Compound & System & Method & Remark & Result \\
\hline
bixbyite In$_2$O$_3$ exposing an adsorbate-free (111) plane & S atom (in C2H5S; bonded to C, and to 2 In of the surface) of reacted EtSH (split into C2H5S (on In) and H (on O)), coverage = 0.56/nm2 & PBEsol ΔSCF on r²SCAN+rVV10 geometries & not checked against measurements; other products may be lower & S 2p3/2 core-level shift relative to S bonded to H and C in gas-phase ethanethiol -2.05 eV \\
Cu(111) (clean surface) & S atom (bonded to H and C, and to Cu of the surface) of intact adsorbed BuSH, coverage = 1.14/nm2 & RPBE ΔSCF on r²SCAN+rVV10 geometries & not checked against measurements & core-level S 2p3/2 binding-energy shift (relative to S bonded to H and C in gaseous BuSH, after adding the adsorbate-free surface's work function) -0.79 eV \\
bare NiAl(110) & S atom (bonded to H and C, and to Ni of the surface) of intact adsorbed EtSH, coverage 1.08 per nm² & RPBE ΔSCF on r²SCAN+rVV10 geometries & not checked against measurements & core-level S 2p3/2 binding-energy shift (relative to S bonded to H and C in gaseous EtSH, after adding the adsorbate-free surface's work function) -0.87 eV \\
Ru(0001) (clean surface) & S atom (bonded to H and C, and to 2 Ru of the surface) of intact adsorbed PhSH, coverage = 0.99/nm2 & PBEsol ΔSCF on r²SCAN+rVV10 geometries & not checked against measurements; at best metastable, as a reacted form is lower & core-level S 2p3/2 binding-energy shift (relative to S bonded to H and C in gaseous PhSH, after adding the adsorbate-free surface's work function) -0.11 eV \\
clean c-TaN(100) with a distorted structure & S atom (in SH; bonded to H, and to 2 Ta of the surface) of reacted H2S (split into SH (on Ta) and H (on Ta)), coverage = 0.65/nm2 & PBEsol ΔSCF on r²SCAN+rVV10 geometries & not checked against measurements; the thin slab distorts; the surface is metastable, as it has a lower form; the slab is probably too thin, so it may be 0.4 eV off; other products may be lower & S 2p3/2 chemical shift from sulfur bonded to 2 H in the free H$_2$S molecule, vacuum-referenced by adding the adsorbate-free surface's work function -4.10 eV \\
clean GaAs(110) & S atom (bonded to H and C, and to Ga of the surface) of intact adsorbed EtSH, coverage = 0.74/nm2 & HSE06 ΔSCF on r²SCAN+rVV10 geometries & not checked against measurements & S 2p3/2 core-level shift relative to S bonded to H and C in gas-phase ethanethiol -0.59 eV \\
Co(0001) (clean surface) & S atom (in CH3S; bonded to C, and to 3 Co of the surface) of reacted MeSH (split into CH3S (on Co) and H (on Co)), coverage = 1.19/nm2 & r²SCAN ΔSCF on r²SCAN+rVV10 geometries & not checked against measurements; other products may be lower & core-level S 2p3/2 binding-energy shift (relative to S bonded to H and C in gaseous MeSH, after adding the adsorbate-free surface's work function) -2.13 eV; initial-state part of the S 2p3/2 shift (relative to S bonded to H and C in gaseous MeSH, after adding the adsorbate-free surface's work function) 1.86 eV; final-state (screening) part of the S 2p3/2 shift (relative to S bonded to H and C in gaseous MeSH, after adding the adsorbate-free surface's work function) -3.99 eV \\
Si(100)-(2×1) with one OH and one H coadsorbed on each dimer in a non-alternating arrangement along the row & S atom (in CH4O2S, which has no bond to the surface; bonded to 2 O and C) of reacted MeSO3H (split into CH4O2S (with no bond to the surface) and O (on Si)), coverage = 0.85/nm2 & PBEsol ΔSCF on r²SCAN+rVV10 geometries & not checked against measurements; other products may be lower & chemical shift ΔE$_b$ of the S 2p3/2 core level relative to S with 3 O and one C as bonded neighbours in an isolated CH3SO3H molecule -3.99 eV \\
Al(111) (clean surface) & S atom (bonded to H and C, and to Al of the surface) of intact adsorbed EtSH, coverage = 0.91/nm2 & r²SCAN ΔSCF on r²SCAN+rVV10 geometries & not checked against measurements & core-level S 2p3/2 binding-energy shift (relative to S bonded to H and C in gaseous EtSH, after adding the adsorbate-free surface's work function) -1.19 eV; initial-state part of the S 2p3/2 shift (relative to S bonded to H and C in gaseous EtSH, after adding the adsorbate-free surface's work function) 1.80 eV; final-state (screening) part of the S 2p3/2 shift (relative to S bonded to H and C in gaseous EtSH, after adding the adsorbate-free surface's work function) -2.99 eV \\
α-cristobalite SiO2(101) with 4.9 single silanols per nm² & S atom (in C2H5S; bonded to C, and to Si of the surface; accepting an H bond from O) of the adsorbed product of the step OH* + EtSH → SEt* + H2O, coverage 0.61 per nm² & r²SCAN ΔSCF on r²SCAN+rVV10 geometries & not checked against measurements; the product may have lower forms & S 2p3/2 core-level shift relative to S bonded to H and C in gas-phase ethanethiol -0.66 eV; initial-state part of the S 2p3/2 shift (relative to S bonded to H and C in gaseous EtSH) 0.71 eV; final-state (screening) part of the S 2p3/2 shift (relative to S bonded to H and C in gaseous EtSH) -1.37 eV \\
hydroxylated ($\bar{1}$11) face of monoclinic-phase ZrO$_2$ bearing 4.5 bridging OH groups per square nanometer & S atom (in C6H5S; bonded to C, and to Zr of the surface; accepting an H bond from O) of reacted PhSH (split into C6H5S (on Zr) and H (on O)), coverage = 0.75/nm2 & r²SCAN ΔSCF on r²SCAN+rVV10 geometries & not checked against measurements; other products may be lower & core-level S 2p3/2 binding-energy shift (relative to S bonded to H and C in gaseous PhSH) -3.33 eV; initial-state part of the S 2p3/2 shift (relative to S bonded to H and C in gaseous PhSH) -1.52 eV; final-state (screening) part of the S 2p3/2 shift (relative to S bonded to H and C in gaseous PhSH) -1.81 eV \\
W(110) (clean surface) & S atom (in CH3S; bonded to C, and to 3 W of the surface) of reacted MeSH (split into CH3S (on W) and H (on W)), coverage = 0.88/nm2 & r²SCAN ΔSCF on r²SCAN+rVV10 geometries & not checked against measurements; other products may be lower & core-level S 2p3/2 binding-energy shift (relative to S bonded to H and C in gaseous MeSH, after adding the adsorbate-free surface's work function) -1.50 eV; initial-state part of the S 2p3/2 shift (relative to S bonded to H and C in gaseous MeSH, after adding the adsorbate-free surface's work function) 2.38 eV; final-state (screening) part of the S 2p3/2 shift (relative to S bonded to H and C in gaseous MeSH, after adding the adsorbate-free surface's work function) -3.88 eV \\
clean monoclinic HfO$_2$(001) slab & S atom (bonded to H and C, and to Hf of the surface; donating an H bond to O) of intact adsorbed EtSH, coverage = 0.95/nm2 & HSE06 ΔSCF on r²SCAN+rVV10 geometries & not checked against measurements; the surface is metastable, as it has a lower form; at best metastable, as a reacted form is lower & S 2p3/2 core-level shift relative to S bonded to H and C in gas-phase ethanethiol 0.00 eV \\
Mo(110) (clean surface) & S atom (in CH3S; bonded to C, and to 3 Mo of the surface) of reacted MeSH (split into CH3S (on Mo) and H (on Mo)), coverage = 0.89/nm2 & RPBE ΔSCF on r²SCAN+rVV10 geometries & not checked against measurements; other products may be lower & core-level S 2p3/2 binding-energy shift (relative to S bonded to H and C in gaseous MeSH, after adding the adsorbate-free surface's work function) -2.13 eV \\
hydroxylated anatase TiO2(001), with 4.7 terminal OH per nm² & S atom (in C2H5S; bonded to C, and to Ti of the surface; accepting an H bond from O) of the adsorbed product of the step OH* + EtSH → SEt* + H2O, coverage 0.78 per nm² & r²SCAN ΔSCF on r²SCAN+rVV10 geometries & not checked against measurements; the real surface's full reconstruction is left out; the product may have lower forms & S 2p3/2 core-level shift relative to S bonded to H and C in gas-phase ethanethiol -2.12 eV; initial-state part of the S 2p3/2 shift (relative to S bonded to H and C in gaseous EtSH) 0.29 eV; final-state (screening) part of the S 2p3/2 shift (relative to S bonded to H and C in gaseous EtSH) -2.41 eV \\
bare CoSi$_2$(111) slab whose topmost trilayer is Si–Co–Si & S atom (bonded to 3 Si of the surface) of adsorbed atomic S, coverage = 0.91/nm2 & PBEsol ΔSCF on r²SCAN+rVV10 geometries & not checked against measurements; a bond of the surface opens & S 2p3/2 chemical shift from sulfur bonded to 2 H in the free H$_2$S molecule, vacuum-referenced by adding the adsorbate-free surface's work function -3.21 eV \\